Simulation summary

## Mn4O12PbSr3 [Im-3m]
r2SCAN+U results
formation enthalpy: -2.27 eV atom⁻¹

## BaCoO4Si [R3]
r2SCAN+U results
formation enthalpy: -2.66 eV atom⁻¹

## FFe4O9PSi [Pmn21]
r2SCAN+U results
formation enthalpy: -2.20 eV atom⁻¹

## Cs2NiSbAs [Ama2]
r2SCAN results
formation enthalpy: -0.51 eV atom⁻¹